Computed values

BaPbS2O6 in P2_1/m by B3LYP (remark: doubtful: it includes the strain energy of another functional's geometry) → enthalpy of mixing ΔH_mix from the Pnma end members PbSO3 and BaSO3 4.516 meV/atom